Crystal & Symmetry & Method & Result \\
\hline
TaNiTe$_{2}$ & P2$_{1}$/c & r2SCAN+rVV10 & Drude plasma frequency 1.95 eV; rms Fermi velocity ⟨v_F²⟩^(1/2) 2.94 ×10⁵ m/s; ρ·λ 40.6 ×10⁻¹⁶ Ω m²; smallest intraband plasma frequency 1.27 eV; largest principal plasma frequency 2.83 eV; resistivity–mean free path product along the best axis 20.4 ×10⁻¹⁶ Ω m² \\
YPd14Sb & P4/mmm & r²SCAN & Drude plasma frequency 3.20 eV; rms Fermi velocity ⟨v_F²⟩^(1/2) 2.48 ×10⁵ m/s; ρ·λ 13.7 ×10⁻¹⁶ Ω m²; smallest intraband plasma frequency 2.88 eV; largest principal plasma frequency 3.35 eV; resistivity–mean free path product along the best axis 12.8 ×10⁻¹⁶ Ω m² \\
ScZrAg & Cmcm & r²SCAN & Drude plasma frequency 3.24 eV; rms Fermi velocity ⟨v_F²⟩^(1/2) 3.01 ×10⁵ m/s; ρ·λ 15.6 ×10⁻¹⁶ Ω m²; smallest intraband plasma frequency 2.53 eV; largest principal plasma frequency 3.64 eV; resistivity–mean free path product along the best axis 12.1 ×10⁻¹⁶ Ω m² \\
LaTiPt$_{2}$Al & I$\bar{4}$m2 & r²SCAN & Drude plasma frequency 2.99 eV; rms Fermi velocity ⟨v_F²⟩^(1/2) 2.78 ×10⁵ m/s; ρ·λ 16.5 ×10⁻¹⁶ Ω m²; smallest intraband plasma frequency 1.66 eV; largest principal plasma frequency 3.47 eV; resistivity–mean free path product along the best axis 12.5 ×10⁻¹⁶ Ω m² \\
RuPt$_{8}$ & I4/mmm & r²SCAN & Drude plasma frequency 6.01 eV; rms Fermi velocity ⟨v_F²⟩^(1/2) 4.81 ×10⁵ m/s; ρ·λ 7.67 ×10⁻¹⁶ Ω m²; smallest intraband plasma frequency 5.90 eV; largest principal plasma frequency 6.21 eV; resistivity–mean free path product along the best axis 7.14 ×10⁻¹⁶ Ω m² \\
Ag2Au4Zn3 & C2/m & r²SCAN & Drude plasma frequency 7.33 eV; rms Fermi velocity ⟨v_F²⟩^(1/2) 11.9 ×10⁵ m/s; ρ·λ 11.4 ×10⁻¹⁶ Ω m²; smallest intraband plasma frequency 6.97 eV; largest principal plasma frequency 7.62 eV; resistivity–mean free path product along the best axis 10.7 ×10⁻¹⁶ Ω m² \\
Hf$_{6}$C$_{3}$O$_{2}$N & C2/m & r²SCAN & Drude plasma frequency 4.92 eV; rms Fermi velocity ⟨v_F²⟩^(1/2) 6.99 ×10⁵ m/s; ρ·λ 15.1 ×10⁻¹⁶ Ω m²; smallest intraband plasma frequency 3.72 eV; largest principal plasma frequency 5.54 eV; resistivity–mean free path product along the best axis 12.4 ×10⁻¹⁶ Ω m² \\
La$_{4}$SnAs$_{2}$Te & P2/m & r2SCAN+rVV10 & Drude plasma frequency 1.73 eV; rms Fermi velocity ⟨v_F²⟩^(1/2) 4.00 ×10⁵ m/s; ρ·λ 69.8 ×10⁻¹⁶ Ω m²; smallest intraband plasma frequency 1.42 eV; largest principal plasma frequency 1.93 eV; resistivity–mean free path product along the best axis 50.8 ×10⁻¹⁶ Ω m² \\
BaSrCu$_{2}$Ge$_{2}$ & P$\bar{3}$m1 & r²SCAN & Drude plasma frequency 4.45 eV; rms Fermi velocity ⟨v_F²⟩^(1/2) 4.56 ×10⁵ m/s; ρ·λ 14.2 ×10⁻¹⁶ Ω m²; smallest intraband plasma frequency 1.43 eV; largest principal plasma frequency 5.36 eV; resistivity–mean free path product along the best axis 10.2 ×10⁻¹⁶ Ω m² \\
Ti$_{3}$Rh$_{3}$Ga$_{2}$ & R3m & r²SCAN & Drude plasma frequency 0.80 eV; rms Fermi velocity ⟨v_F²⟩^(1/2) 1.59 ×10⁵ m/s; ρ·λ 161 ×10⁻¹⁶ Ω m²; smallest intraband plasma frequency 0.72 eV; largest principal plasma frequency 0.94 eV; resistivity–mean free path product along the best axis 129 ×10⁻¹⁶ Ω m² \\
MnNi5Pt6 & Cmmm & r²SCAN & Drude plasma frequency 5.62 eV; rms Fermi velocity ⟨v_F²⟩^(1/2) 4.23 ×10⁵ m/s; ρ·λ 8.71 ×10⁻¹⁶ Ω m²; smallest intraband plasma frequency 4.88 eV; largest principal plasma frequency 6.12 eV; resistivity–mean free path product along the best axis 7.27 ×10⁻¹⁶ Ω m² \\
Cu$_{6}$InAl$_{6}$ & Immm & r²SCAN & Drude plasma frequency 6.57 eV; rms Fermi velocity ⟨v_F²⟩^(1/2) 8.27 ×10⁵ m/s; ρ·λ 10.1 ×10⁻¹⁶ Ω m²; smallest intraband plasma frequency 6.27 eV; largest principal plasma frequency 6.79 eV; resistivity–mean free path product along the best axis 9.45 ×10⁻¹⁶ Ω m² \\
YPt$_{5}$Sn$_{2}$ & Immm & r²SCAN & Drude plasma frequency 4.17 eV; rms Fermi velocity ⟨v_F²⟩^(1/2) 6.65 ×10⁵ m/s; ρ·λ 20.1 ×10⁻¹⁶ Ω m²; smallest intraband plasma frequency 2.55 eV; largest principal plasma frequency 4.89 eV; resistivity–mean free path product along the best axis 13.2 ×10⁻¹⁶ Ω m² \\
Ni$_{7}$AlAs$_{2}$Te$_{2}$ & I4/mmm & r²SCAN & Drude plasma frequency 4.67 eV; rms Fermi velocity ⟨v_F²⟩^(1/2) 6.37 ×10⁵ m/s; ρ·λ 15.5 ×10⁻¹⁶ Ω m²; smallest intraband plasma frequency 1.63 eV; largest principal plasma frequency 5.60 eV; resistivity–mean free path product along the best axis 11.1 ×10⁻¹⁶ Ω m² \\
Ce$_{2}$YRu$_{2}$ & C2/c & r²SCAN & Drude plasma frequency 2.05 eV; rms Fermi velocity ⟨v_F²⟩^(1/2) 1.84 ×10⁵ m/s; ρ·λ 23.5 ×10⁻¹⁶ Ω m²; smallest intraband plasma frequency 1.86 eV; largest principal plasma frequency 2.30 eV; resistivity–mean free path product along the best axis 19.0 ×10⁻¹⁶ Ω m² \\
SmYbSe$_{3}$ & Cmcm & r2SCAN+rVV10 & Drude plasma frequency 0.60 eV; rms Fermi velocity ⟨v_F²⟩^(1/2) 1.29 ×10⁵ m/s; ρ·λ 258 ×10⁻¹⁶ Ω m²; smallest intraband plasma frequency 0.44 eV; largest principal plasma frequency 0.76 eV; resistivity–mean free path product along the best axis 197 ×10⁻¹⁶ Ω m² \\
Bi$_{2}$Cu$_{2}$ScO$_{4}$S$_{2}$ & I4/mmm & r2SCAN+rVV10 & Drude plasma frequency 1.77 eV; rms Fermi velocity ⟨v_F²⟩^(1/2) 2.85 ×10⁵ m/s; ρ·λ 46.2 ×10⁻¹⁶ Ω m²; smallest intraband plasma frequency 0.50 eV; largest principal plasma frequency 2.13 eV; resistivity–mean free path product along the best axis 32.0 ×10⁻¹⁶ Ω m² \\
MnGaAm3S7 & P63 & r²SCAN & Drude plasma frequency 0.34 eV; rms Fermi velocity ⟨v_F²⟩^(1/2) 0.51 ×10⁵ m/s; ρ·λ 249 ×10⁻¹⁶ Ω m²; smallest intraband plasma frequency 0.32 eV; largest principal plasma frequency 0.37 eV; resistivity–mean free path product along the best axis 210 ×10⁻¹⁶ Ω m² \\
Pd3GeAs & Pmc21 & r²SCAN & Drude plasma frequency 3.99 eV; rms Fermi velocity ⟨v_F²⟩^(1/2) 5.47 ×10⁵ m/s; ρ·λ 18.0 ×10⁻¹⁶ Ω m²; smallest intraband plasma frequency 3.00 eV; largest principal plasma frequency 4.60 eV; resistivity–mean free path product along the best axis 14.4 ×10⁻¹⁶ Ω m² \\
BaAg$_{10}$Zn$_{2}$ & Fmmm & r²SCAN & Drude plasma frequency 4.87 eV; rms Fermi velocity ⟨v_F²⟩^(1/2) 7.48 ×10⁵ m/s; ρ·λ 16.5 ×10⁻¹⁶ Ω m²; smallest intraband plasma frequency 4.78 eV; largest principal plasma frequency 5.00 eV; resistivity–mean free path product along the best axis 15.8 ×10⁻¹⁶ Ω m² \\
Rh$_{7}$Al & Fm$\bar{3}$m & r²SCAN & Drude plasma frequency 7.41 eV; rms Fermi velocity ⟨v_F²⟩^(1/2) 5.55 ×10⁵ m/s; ρ·λ 5.26 ×10⁻¹⁶ Ω m² \\
Pu$_{3}$Sb & Pm$\bar{3}$m & r2SCAN+rVV10 & Drude plasma frequency 3.13 eV; rms Fermi velocity ⟨v_F²⟩^(1/2) 1.71 ×10⁵ m/s; ρ·λ 13.8 ×10⁻¹⁶ Ω m²; spin polarization P of the electric current -45 % \\
CuPtPSe$_{2}$ & Cmc2$_{1}$ & r²SCAN & Drude plasma frequency 1.01 eV; rms Fermi velocity ⟨v_F²⟩^(1/2) 3.05 ×10⁵ m/s; ρ·λ 160 ×10⁻¹⁶ Ω m²; smallest intraband plasma frequency 0.80 eV; largest principal plasma frequency 1.23 eV; resistivity–mean free path product along the best axis 119 ×10⁻¹⁶ Ω m² \\
Ba$_{2}$Sr$_{2}$Ga$_{3}$ & C2/m & r²SCAN & Drude plasma frequency 2.84 eV; rms Fermi velocity ⟨v_F²⟩^(1/2) 4.38 ×10⁵ m/s; ρ·λ 28.9 ×10⁻¹⁶ Ω m²; smallest intraband plasma frequency 1.55 eV; largest principal plasma frequency 4.08 eV; resistivity–mean free path product along the best axis 14.7 ×10⁻¹⁶ Ω m² \\
YHf$_{2}$Zn$_{9}$ & R$\bar{3}$m & r²SCAN & Drude plasma frequency 4.20 eV; rms Fermi velocity ⟨v_F²⟩^(1/2) 4.91 ×10⁵ m/s; ρ·λ 14.9 ×10⁻¹⁶ Ω m²; smallest intraband plasma frequency 4.19 eV; largest principal plasma frequency 4.22 eV; resistivity–mean free path product along the best axis 14.9 ×10⁻¹⁶ Ω m² \\
TaNbW$_{4}$Mo$_{2}$ & P$\bar{4}$m2 & r²SCAN & Drude plasma frequency 6.37 eV; rms Fermi velocity ⟨v_F²⟩^(1/2) 7.55 ×10⁵ m/s; ρ·λ 10.4 ×10⁻¹⁶ Ω m²; smallest intraband plasma frequency 6.21 eV; largest principal plasma frequency 6.68 eV; resistivity–mean free path product along the best axis 9.53 ×10⁻¹⁶ Ω m² \\
ThPb$_{3}$ & Pm$\bar{3}$m & r²SCAN & Drude plasma frequency 6.49 eV; rms Fermi velocity ⟨v_F²⟩^(1/2) 7.66 ×10⁵ m/s; ρ·λ 9.63 ×10⁻¹⁶ Ω m² \\
Ti$_{3}$Ir$_{2}$Sn$_{3}$ & P$\bar{6}$2m & r²SCAN & Drude plasma frequency 3.23 eV; rms Fermi velocity ⟨v_F²⟩^(1/2) 3.49 ×10⁵ m/s; ρ·λ 19.2 ×10⁻¹⁶ Ω m²; smallest intraband plasma frequency 2.60 eV; largest principal plasma frequency 3.50 eV; resistivity–mean free path product along the best axis 18.1 ×10⁻¹⁶ Ω m² \\
YGa$_{2}$Sn & P4/mmm & r²SCAN & Drude plasma frequency 7.05 eV; rms Fermi velocity ⟨v_F²⟩^(1/2) 9.49 ×10⁵ m/s; ρ·λ 10.4 ×10⁻¹⁶ Ω m²; smallest intraband plasma frequency 6.70 eV; largest principal plasma frequency 7.22 eV; resistivity–mean free path product along the best axis 10.0 ×10⁻¹⁶ Ω m² \\
La5Ag2Sn & I4/mcm & r²SCAN & Drude plasma frequency 1.90 eV; rms Fermi velocity ⟨v_F²⟩^(1/2) 2.06 ×10⁵ m/s; ρ·λ 31.2 ×10⁻¹⁶ Ω m²; smallest intraband plasma frequency 1.82 eV; largest principal plasma frequency 1.95 eV; resistivity–mean free path product along the best axis 30.6 ×10⁻¹⁶ Ω m² \\
Y$_{2}$Ni$_{2}$Pt$_{5}$Cu & P4/mbm & r²SCAN & Drude plasma frequency 2.92 eV; rms Fermi velocity ⟨v_F²⟩^(1/2) 3.23 ×10⁵ m/s; ρ·λ 20.5 ×10⁻¹⁶ Ω m²; smallest intraband plasma frequency 2.74 eV; largest principal plasma frequency 3.23 eV; resistivity–mean free path product along the best axis 17.1 ×10⁻¹⁶ Ω m² \\
Nb$_{2}$NiSe$_{6}$ & C2/m & r2SCAN+rVV10 & Drude plasma frequency 1.98 eV; rms Fermi velocity ⟨v_F²⟩^(1/2) 4.09 ×10⁵ m/s; ρ·λ 55.3 ×10⁻¹⁶ Ω m²; smallest intraband plasma frequency 0.41 eV; largest principal plasma frequency 3.22 eV; resistivity–mean free path product along the best axis 22.1 ×10⁻¹⁶ Ω m² \\